Calculated properties

BN in F-43m, O on N's site, charge 0, spin 1/2, about Td symmetry, nucleus: B with 4 N at 1.56 to 1.57 Å, 2.56 Å from the atom with the most spin, mean of 12 alike
functional: DD-PBE0 on HSE06 geometries
remark: this charge is never the stable one; may not be the lowest state of this charge; not fully relaxed; the cell is far too small for this state
a_iso(¹¹B): 0.35 MHz
b(¹¹B) (A∥ = a + 2b): 0.59 MHz
¹¹B quadrupolar coupling constant C_Q: 0.17 MHz
net unpaired spin inside the atomic Voronoi polyhedron: 0.010 electrons

α-quartz O2Si in P3221, boron at the silicon position next to arsenic at the silicon position, charge -1, spin 1/2, about C1 symmetry, nucleus: B with 4 O at 1.45 to 1.49 Å, part of the defect, 2.9 Å from the atom with the most spin
functional: PBEsol on HSE06 geometries
remark: this charge is never the stable one
a_iso(¹¹B): -6.33 MHz
b(¹¹B) (A∥ = a + 2b): 1.71 MHz
¹¹B quadrupolar coupling constant C_Q: -0.27 MHz
net unpaired spin inside the atomic Voronoi polyhedron: -0.001 electrons

diamond cubic Si in Fd-3m, B on Si's site next to a vacancy of Si, charge -1, spin 1, about C3v symmetry, nucleus: B with 3 Si at 2.04 Å, part of the defect, 4.16 Å from the atom with the most spin
functional: hybrid DFT (HSE06)
remark: in a test radical the isotropic part was over 25% off the all-electron value
a_iso(¹¹B): -0.72 MHz
b(¹¹B) (A∥ = a + 2b): -0.31 MHz

4H-SiC in P63mc, B on C's site next to B on C's site, 4H polytype, charge -1, spin 1/2, on the quasi-cubic site of C and the quasi-cubic site of C, about Cs symmetry, nucleus: B with 4 Si at 1.92 to 1.96 Å, part of the defect and with the most spin, mean of 2 alike
functional: r2SCAN on HSE06 geometries
remark: in a test radical the isotropic part was over 25% off the all-electron value
a_iso(¹¹B): 35.7 MHz
b(¹¹B) (A∥ = a + 2b): 16.6 MHz

β-Si3N4 in P63/m, B on Si's site next to C on Si's site, charge +1, spin 1, about Cs symmetry, nucleus: B with 4 N at 1.55 to 1.61 Å, part of the defect, 1.61 Å from the atom with the most spin
functional: DD-PBE0 on HSE06 geometries
a_iso(¹¹B): -14.5 MHz
b(¹¹B) (A∥ = a + 2b): 2.74 MHz
¹¹B quadrupolar coupling constant C_Q: 1.02 MHz
net unpaired spin inside the atomic Voronoi polyhedron: -0.018 electrons